With r²SCAN, we obtain for Ba$_{3}$InGa$_{2}$O$_{8}$ (barium indium gallium oxide) (C2/m) an other spins edge below the valence band top of 0.02 eV and an other spins edge above the conduction band bottom of 2.37 eV.

With r2SCAN+rVV10, we obtain for CH$_{10}$BN$_{3}$ (I4$_{1}$/amd) a nearest neighbours (H–N) of 1.01 Å, a nearest neighbours (H–B) of 1.22 Å and a nearest neighbours (C–N) of 1.33 Å.

Calculations on MnRhAl2 (P4/mmm) with r²SCAN yield an interband ε2 (0.5 eV) of 25, an interband ε2 (0.75 eV) of 24, an interband ε2 (1 eV) of 22, an interband ε2 (1.25 eV) of 19, an interband ε2 (1.5 eV) of 17 and an interband ε2 (2 eV) of 14.

Calculations on ZrReSi (P-62m) with r²SCAN yield an interband ε2 (0.5 eV) of 24, an interband ε2 (0.75 eV) of 11, an interband ε2 (1 eV) of 15, an interband ε2 (1.25 eV) of 12, an interband ε2 (1.5 eV) of 15 and an interband ε2 (2 eV) of 22.

Calculations on ordered Hg$_{0.5}$Cd$_{0.5}$Te$_{0.5}$Se$_{0.5}$ (R3m) with r2SCAN+rVV10 yield an absorption of a small sphere in water (400 to 700 nm) of 9.0 μm²/μm³ and an absorption of a small sphere in water (700 to 1350 nm) of 1.9 μm²/μm³.

With r²SCAN, we obtain for intermetallic Nb$_{2}$FeGa$_{3}$ (P6$_{3}$/mmc) a nearest neighbours (Fe–Ga) of 2.49 Å and a nearest neighbours (Nb–Ga) of 2.92 Å.

With r²SCAN, we obtain for CrMnP$_{2}$ (chromium manganese phosphide) (Pmc2$_{1}$) a field gradient Vzz (Cr) of -2.11 ×10²¹ V/m², a field gradient's asymmetry (Cr) of 0.72, a quadrupole coupling size (Cr) of 7.64 MHz, a highest NQR line (Cr) of 4.14 MHz, a field gradient Vzz (Mn) of -3.10 ×10²¹ V/m² and a field gradient's asymmetry (Mn) of 0.75.

Calculations on CeYC$_{2}$Br$_{2}$ (Cm) with r2SCAN+rVV10 yield a states at the Fermi level per eV per atom of its element (Ce 5d) of 0.52, a states at the Fermi level per eV per atom of its element (Ce 4f) of 0.91, a states at the Fermi level per eV per atom of its element (Y 4d) of 0.41, a states at the Fermi level per eV per atom of its element (C 2p) of 0.20 and a states at the Fermi level per eV per atom of its element (Br 4p) of 0.035.